Simulation summary

| formula | system | method | remark | quadrupole coupling eQVzz/h of ⁶⁹Ga [MHz] | net spin on the atom (in its Voronoi cell) [electrons] |
|---|---|---|---|---|---|
| GaN (gallium nitride) | hydrogen–manganese defect pair (H_i–Mn_Ga), charge +1, spin 2, about Cs symmetry, nucleus: Ga with 4 N at 1.94 to 2.02 Å, 4.45 Å from the atom with the most spin | PBEsol on HSE06 geometries | - | 18.1 | 0.019 |
| beta-gallium(III) oxide | sulfur–carbon defect pair (S_O–C_O), charge +1, spin 1/2, on the O site with 3 Ga at a mean 1.91 Å and the O site with 3 Ga at a mean 1.91 Å, about C1 symmetry, nucleus: Ga with 5 O at 1.92 to 2.02 Å, 2.64 Å from the atom with the most spin | r2SCAN on HSE06 geometries | this charge is never the stable one | 31.9 | 0.026 |